r2SCAN+rVV10//rev-vdW-DF2 predicts that the surface reaction Al(CH₃)(ads) + H(ads) → Al(ads) + CH₄(ads) on Ru(0001) (remark: the same calculation in rev-vdW-DF2 missed its lab check) has a barrier height from the separately adsorbed reactants of 1.84 eV. optB88-vdW//rev-vdW-DF2 gives the reaction CH* + O* → OH* + C* on W(110) (remark: the same calculation in rev-vdW-DF2 missed its lab check) a barrier height from the separately adsorbed reactants of 2.33 eV. RPBE//rev-vdW-DF2 gives *MoOF₄ + *Al → *MoOF₃ + *AlF on Mo(110) a barrier height from the separately adsorbed reactants of 0.25 eV. RPBE//rev-vdW-DF2 gives *CH₃N(CH₃)CH₂CN(CH₃)CH₃ + *O → *CH₃N(CH₂)CH₂CN(CH₃)CH₃ + *OH on Ni(111) (remark: close to its periodic image, so may depend on the cell's size) a barrier height from the separately adsorbed reactants of 1.61 eV. RPBE//rev-vdW-DF2 gives the surface reaction Al(CH₃)₃Cl* + Ir(CO)₃* ⟶ Ir(CH₃)(CO)₃* + Al(CH₃)₂Cl* on the Al/Ir-terminated IrAl(110) slab (remark: only an estimate, as no saddle converged) a barrier height from the separately adsorbed reactants of 1.46 eV. r2SCAN+rVV10//rev-vdW-DF2 gives the reaction of adsorbed NH₃ with adsorbed Cl to form adsorbed NH₂ and adsorbed HCl on the Al-terminated (100) facet of RuAl (remark: the same calculation in rev-vdW-DF2 missed its lab check; a lower minimum lies just before the saddle) a barrier height from the separately adsorbed reactants of 1.78 eV. optB88-vdW//rev-vdW-DF2 gives the surface reaction TiCpCl3(ads) + AlH(CH₃)₂(ads) → TiCpCl2(ads) + AlH(CH₃)₂Cl(ads) on Al-terminated Al₃Ti(110) (remark: the same calculation in rev-vdW-DF2 missed its lab check) a barrier height from the separately adsorbed reactants of 0.15 eV. rev-vdW-DF2 gives the reaction H2O* + Cl* → HCl* + OH* on Ni/Si-terminated NiSi(111) (remark: this method missed its lab check; the top lies below the separated reactants or products) a barrier height from the separately adsorbed reactants of 0.44 eV. rev-vdW-DF2 gives the reaction Mo(N(CH3)2)* + H* → Mo* + HN(CH3)2* on Si-terminated tetragonal MoSi2(112) (remark: this method missed its lab check; the saddle is only one stage's, and another may be higher; DFT didn't follow the whole path) a barrier height from the separately adsorbed reactants of 1.49 eV. r2SCAN+rVV10//rev-vdW-DF2 gives the reaction Ta((CH3)3CNH)(NH2)* + H* → Ta(NH2)* + (CH3)3CNH2* on N-terminated ε-TaN(10-11) (remark: the same calculation in rev-vdW-DF2 missed its lab check) a barrier height from the separately adsorbed reactants of 2.34 eV. r2SCAN+rVV10//rev-vdW-DF2 gives the reaction Ni(EtCp)2* + H* → Ni(EtCp)* + EtCpH* on Ni-terminated δ-Ni2Si(100) (axes b < a < c) (EtCpH: 1-ethylcyclopentadiene) (remark: the same calculation in rev-vdW-DF2 missed its lab check; the path may rise further; only an estimate, as no saddle converged) a barrier height from the separately adsorbed reactants of 0.92 eV. RPBE//rev-vdW-DF2 gives *CH₂CHCO + *O → *CHCHCO + *OH on Co(0001) a barrier height from the separately adsorbed reactants of 1.09 eV.